When BaPdAgSb2 (space group P4/nmm) is calculated with r2SCAN+rVV10, the theoretical band gap with spin-orbit coupling is 0.00 eV.